[CCSD(T)//ωB97X-D3(BJ)] the gas-phase protolysis NbF5 + HI → NbF4I + HF (remark: the same calculation in ωB97M-V missed its lab check on activation energies; its basis overbinds saddles with such heavy atoms, so the barrier is probably too low): activation enthalpy ΔH‡ at 298 K for the singlet pathway from isolated reactants = 39.4 kJ/mol
[PBEsol on r²SCAN geometries] Pd on Ti's site in amorphous TiN, mean over sites (remark: not checked against measurements; a learned potential made the glass): substitutional formation energy referenced to bulk Pd and bulk Ti = 3.31 eV
[ωB97M-V/C-PCM//B3LYP-D4] H2O2 + Ga(OH)2(SbH2)(H2O) reaction yielding H2O + Ga(OH)2(OSbH2)(H2O) in water, 1 M undissociated species in pure water, implicit solvent only (remark: checked against only a few measurements): change in Gibbs energy on reaction at 25 °C = -327.0 kJ/mol
[rev-vdW-DF2] bare Cu2O(111), ordered monolayer of the phosphonic acid C10H6F17O3P (R-PO(OH)2 → RPO3H* + H*, R = 1H,1H,2H,2H-perfluorodecyl, H* on a surface anion), 1.61 molecules per nm², 1 per cell (remark: this kind of calculation missed its lab check; such changes were mostly too negative; a non-stoichiometric surface may be more stable; protons moved, so the layer isn't quite the equation's product; includes a rearrangement of the surface): coating-induced work function change Δφ from the vacuum level shift under flat-band conditions = -1.17 eV
[transition-state theory on r²SCAN+rVV10] a-HfO2 (6.7 OH/nm²), reaction O-H* + MoF6 → O-MoF5* + HF (with that O pulled off the surface), 10 Pa gas pressure, 1.19 nm² cell (remark: not checked against measurements; one patch of a glass that a learned potential made; other bonds change too; with estimated vibrations): Ea,des of the gaseous product at 250 °C (Arrhenius) = 0.69 eV, log10 of the frequency factor for desorption of the gaseous product in s⁻¹ at 250 °C = 17.1, lg(k_des/s⁻¹) for gaseous product desorption, T = 250 °C = 10.4
[r2SCAN] C2/m CuAl(010)/F/C2/m CuAl(010) junction with 7.4 F atoms/nm², written bottom/top, parallel close-packed rows (remark: an idealized interface; a lower structure may exist): mean Bader net charge q of the F atoms in the interfacial layer = -0.99 e, smallest distance between an fluorine atom and any aluminum atom = 1.80 Å, smallest distance between an fluorine atom and any copper atom = 2.60 Å
[LAK on r²SCAN geometries] amorphous InGaZnO4 of low density (4.75 g/cm³), In atom (bonded to 5 O; 2.54 Å from the defect) at an O vacancy (charge +2; the missing O was bonded to 2 In and 1 Ga; nearest metals Ga at 1.7 Å, In at 2.5 Å, In at 2.7 Å, Zn at 3.1 Å and In at 3.4 Å) (remark: such values missed their lab check, which had only other elements; a learned potential made the glass): ¹¹⁵In nuclear quadrupole coupling constant (C_Q) = 395 MHz
[r²SCAN+rVV10] AlN(10-10), with one NH2 on each top Al and one H on each top N, gain peak (mostly the rock of CH3 bonded to N) in the infrared difference spectrum (after less before, reacting groups only, field normal to the surface, 20 cm-1 line width) of the step N-H* + Hf(NEtMe)4 → N-Hf(NEtMe)3* + HNEtMe, 0.9 nm² cell (remark: not checked against measurements; noisy force constants; the product may have lower forms): increase in IIR per cell, reported as one line of the same peak amplitude = 4.0 km/mol